First-principles data

DFT-PBE gives LiNaS (F-43m) a bulk elastic modulus of 34 GPa.